Simulation summary

## formation of neutral [La(C3H2O4)(OH)(H2O)6] plus H2O and H⁺ from the [La(C3H2O4)(H2O)8]⁺ cation in water, ligand, in any protonation state: malonate
PBE0-D3(BJ)/SMD//B3LYP-D4 with 12 explicit outer waters results
remark: the same calculation in ωB97M-V/SMD missed its lab check; the method's mean absolute error on like measurements is 2.2 log units
ionisation constant pKa at 25 °C: 9.6

## the aqueous equilibrium [Pd(C5H7O2)(H2O)2]⁺ ⇌ [Pd(C5H7O2)(OH)(H2O)] + H⁺, ligand, in any protonation state: acetylacetonate
PBE0-D3(BJ)/SMD//B3LYP-D4 with 12 explicit outer waters results
remark: the same calculation in ωB97M-V/SMD missed its lab check; the method's mean absolute error on like measurements is 2.2 log units
ionisation constant pKa at 25 °C: 7.0

## [Ta(C4H3O6)(OH)3]⁻ + H2O = [Ta(C4H3O6)(OH)4]²⁻ + H⁺ (aqueous), ligand, in any protonation state: L-tartrate
DLPNO-CCSD(T)/CBS//B3LYP-D4 plus ωB97M-V/SMD solvation with no outer waters and a literature proton hydration energy results
remark: the same calculation in ωB97M-V/SMD missed its lab check; the method's mean absolute error on like measurements is 4.4 log units
ionisation constant pKa at 25 °C: 11.0

## loss of H⁺ from [Ca(HSO4)(H2O)7]⁺ to give [Ca(SO4)(H2O)7] in water, ligand, in any protonation state: sulfate
ωB97M-V/SMD//B3LYP-D4 with 12 explicit outer waters results
remark: this method missed its lab check; the method's mean absolute error on like measurements is 1.6 log units
ionisation constant pKa at 25 °C: 0.2
Δ_rG° at 25 °C: 1.1 kJ mol⁻¹

## conversion of [GaF3(H2O)3] to [GaF3(OH)(H2O)]⁻ in water by H⁺ dissociation coupled with H2O elimination
ωB97M-V/SMD//B3LYP-D4 with no outer waters and a literature proton hydration energy results
remark: this method missed its lab check; the method's mean absolute error on like measurements is 4.1 log units
ionisation constant pKa at 25 °C: 2.0
Δ_rG° at 25 °C: 11.7 kJ mol⁻¹

## loss of H⁺ from [Pb(C3H3O4)(H2O)3]⁺ to give [Pb(C3H2O4)(H2O)3] in water, ligand, in any protonation state: malonate
r2SCAN-D4/SMD//B3LYP-D4 with no outer waters and a literature proton hydration energy results
remark: the same calculation in ωB97M-V/SMD missed its lab check; the method's mean absolute error on like measurements is 4.0 log units
ionisation constant pKa at 25 °C: 3.4

## [Mn(C6H6O7)(H2O)3](aq) + H2O ⇌ [Mn(C6H5O7)(H2O)4]⁻(aq) + H⁺(aq), ligand, in any protonation state: citrate
PBE0-D3(BJ)/SMD//B3LYP-D4 with no outer waters and a literature proton hydration energy results
remark: the same calculation in ωB97M-V/SMD missed its lab check; the method's mean absolute error on like measurements is 4.1 log units
ionisation constant pKa at 25 °C: 10.5

## the aqueous equilibrium [Ge(C2H3O2)(C2H4O2)(OH)3] ⇌ [Ge(C2H3O2)2(OH)3]⁻ + H⁺, ligand, in any protonation state: acetate
ωB97M-V/SMD//B3LYP-D4 with no outer waters and a literature proton hydration energy results
remark: this method missed its lab check; the method's mean absolute error on like measurements is 4.1 log units
ionisation constant pKa at 25 °C: 0.1
Δ_rG° at 25 °C: 0.4 kJ mol⁻¹

## formation of neutral [Ru(C2O4)(H2O)4] plus H2O and H⁺ from the [Ru(C2HO4)(H2O)5]⁺ cation in water, ligand, in any protonation state: oxalate
ωB97M-V/SMD//B3LYP-D4 with 12 explicit outer waters plus a DLPNO-CCSD(T) correction found without them results
remark: the same calculation in ωB97M-V/SMD missed its lab check; the method's mean absolute error on like measurements is 1.9 log units
ionisation constant pKa at 25 °C: 0.6

## the aqueous equilibrium [Ba(C6H5O7)(H2O)5]⁻ + 2 H2O ⇌ [Ba(C6H5O7)(OH)(H2O)6]²⁻ + H⁺, ligand, in any protonation state: citrate
PBE0-D3(BJ)/SMD//B3LYP-D4 with no outer waters and a literature proton hydration energy results
remark: the same calculation in ωB97M-V/SMD missed its lab check; the method's mean absolute error on like measurements is 4.1 log units
ionisation constant pKa at 25 °C: 21.3

## aqueous-phase deprotonation step [WO(H2PO4)2(OH)2(H2O)] → [WO2(H2PO4)2(OH)(H2O)]⁻ + H⁺, ligand, in any protonation state: phosphate
PBE0-D3(BJ)/SMD//B3LYP-D4 with 12 explicit outer waters results
remark: the same calculation in ωB97M-V/SMD missed its lab check; the method's mean absolute error on like measurements is 2.2 log units
ionisation constant pKa at 25 °C: 1.3

## reaction [TaO(C6H4O2)(OH)2(H2O)]⁻(aq) ⇌ [TaO(C6H4O2)(OH)3]²⁻(aq) + H⁺(aq), ligand, in any protonation state: catecholate
ωB97M-V/SMD//B3LYP-D4 with 12 explicit outer waters results
remark: this method missed its lab check; the method's mean absolute error on like measurements is 1.6 log units
ionisation constant pKa at 25 °C: 7.0
Δ_rG° at 25 °C: 40.2 kJ mol⁻¹

## formation of neutral [Ca(NO3)(OH)(H2O)4] plus H2O and H⁺ from the [Ca(NO3)(H2O)6]⁺ cation in water, ligand, in any protonation state: nitrate
PBE0-D3(BJ)/SMD//B3LYP-D4 with 12 explicit outer waters results
remark: the same calculation in ωB97M-V/SMD missed its lab check; the method's mean absolute error on like measurements is 2.2 log units; a species may have a lower form
ionisation constant pKa at 25 °C: 9.9

## the aqueous equilibrium [Ba(H3SiO4)(H2O)8]⁺ ⇌ [Ba(H2SiO4)(H2O)8] + H⁺, ligand, in any protonation state: silicate
LC-ωPBE-D3(BJ)/SMD//B3LYP-D4 with no outer waters and a literature proton hydration energy results
remark: the same calculation in ωB97M-V/SMD missed its lab check; the method's mean absolute error on like measurements is 4.1 log units
ionisation constant pKa at 25 °C: 17.9

## loss of H⁺ from [Fe(C2HO4)(H2O)4]⁺ to give [Fe(C2O4)(H2O)4] in water, ligand, in any protonation state: oxalate
PBE0-D3(BJ)/SMD//B3LYP-D4 with no outer waters and a literature proton hydration energy results
remark: the same calculation in ωB97M-V/SMD missed its lab check; the method's mean absolute error on like measurements is 4.1 log units
ionisation constant pKa at 25 °C: 1.7

## aqueous protolytic equilibrium [Cu(C2H3N3)2(H2O)3]²⁺ ⇄ [Cu(C2H2N3)(C2H3N3)(H2O)3]⁺ + H⁺, ligand, in any protonation state: 1,2,4-triazole
PBE0-D3(BJ)/SMD//B3LYP-D4 with no outer waters and a literature proton hydration energy results
remark: the same calculation in ωB97M-V/SMD missed its lab check; the method's mean absolute error on like measurements is 4.1 log units
ionisation constant pKa at 25 °C: 4.7

## the aqueous equilibrium [TeO(HO2)2(OH)3]⁻ ⇌ [TeO2(HO2)2(OH)2]²⁻ + H⁺, ligand, in any protonation state: peroxide
DLPNO-CCSD(T)/CBS//B3LYP-D4 plus ωB97M-V/SMD solvation with no outer waters and a literature proton hydration energy results
remark: the same calculation in ωB97M-V/SMD missed its lab check; the method's mean absolute error on like measurements is 4.4 log units
ionisation constant pKa at 25 °C: 10.5

## loss of H⁺ from [Mn(HSO4)(H2O)5]⁺ to give [Mn(SO4)(H2O)5] in water, ligand, in any protonation state: sulfate
ωB97M-V/C-PCM//B3LYP-D4 with no outer waters and a literature proton hydration energy results
remark: the same calculation in ωB97M-V/SMD missed its lab check
ionisation constant pKa at 25 °C: -3.9

## aqueous-phase deprotonation step [MoO2(C2HO4)2(H2O)] → [MoO2(C2H2O4)(C2O4)(OH)]⁻ + H⁺, ligand, in any protonation state: oxalate
r2SCAN-D4/SMD//B3LYP-D4 with 12 explicit outer waters results
remark: the same calculation in ωB97M-V/SMD missed its lab check; the method's mean absolute error on like measurements is 2.6 log units
ionisation constant pKa at 25 °C: -4.5

## loss of H⁺ from [Fe(C2H3O2)(H2O)5]⁺ to give [Fe(C2H3O2)(OH)(H2O)4] in water, ligand, in any protonation state: acetate
PBE0-D3(BJ)/SMD//B3LYP-D4 with no outer waters and a literature proton hydration energy results
remark: the same calculation in ωB97M-V/SMD missed its lab check; the method's mean absolute error on like measurements is 4.1 log units
ionisation constant pKa at 25 °C: 11.5

## acid dissociation [Ba(C6H6O7)(H2O)8] ⇌ [Ba(C6H5O7)(H2O)5]⁻ + H⁺ + 3 H2O in water, ligand, in any protonation state: citrate
r2SCAN-D4/SMD//B3LYP-D4 with 12 explicit outer waters results
remark: the same calculation in ωB97M-V/SMD missed its lab check; the method's mean absolute error on like measurements is 2.6 log units
ionisation constant pKa at 25 °C: 3.1

## [La(HSO4)(H2O)7]²⁺ + H2O ⇌ [La(SO4)(H2O)8]⁺ + H⁺ (aq), ligand, in any protonation state: sulfate
r2SCAN-D4/SMD//B3LYP-D4 with 12 explicit outer waters results
remark: the same calculation in ωB97M-V/SMD missed its lab check; the method's mean absolute error on like measurements is 2.6 log units
ionisation constant pKa at 25 °C: -3.1

## the aqueous equilibrium [Ge(H2PO4)2(OH)2(H2O)] ⇌ [Ge(H2PO4)2(OH)3]⁻ + H⁺, ligand, in any protonation state: phosphate
r2SCAN-D4/SMD//B3LYP-D4 with no outer waters and a literature proton hydration energy results
remark: the same calculation in ωB97M-V/SMD missed its lab check; the method's mean absolute error on like measurements is 4.0 log units
ionisation constant pKa at 25 °C: -3.4

## dissociation of [Ce(C3H2O4)2(H2O)4]⁻ in water into [Ce(C3H2O4)2(OH)(H2O)2]²⁻, H2O and H⁺, ligand, in any protonation state: malonate
ωB97M-V/SMD//B3LYP-D4 with no outer waters and a literature proton hydration energy results
remark: this method missed its lab check; the method's mean absolute error on like measurements is 4.1 log units
ionisation constant pKa at 25 °C: 12.0
Δ_rG° at 25 °C: 68.2 kJ mol⁻¹